Simulation summary

- a-SiO2 (4.1 OH/nm²), HfI4 adsorbed on a full inhibitor layer of butylphosphonic acid (bound by BuPO3H2 + OH* → PC4H10O3* + H2O; 3.4 per nm²), lateral cell area: 1.45 nm²: transition-state theory on r2SCAN+rVV10 (remark: not checked against measurements; one patch of a glass that a learned potential made; the slab has a lower form; with estimated vibrations) Arrhenius activation energy E_a,des for desorption of the intact molecule, T = 250 °C 1.67 eV, log10 of the prefactor of molecular desorption in s⁻¹ at 250 °C 17.9, common logarithm of k_des in s⁻¹ for the molecularly adsorbed species leaving intact at 150 °C -2.0, common logarithm of k_des in s⁻¹ for the molecularly adsorbed species leaving intact at 250 °C 1.8, common logarithm of k_des in s⁻¹ for the molecularly adsorbed species leaving intact at 350 °C 4.4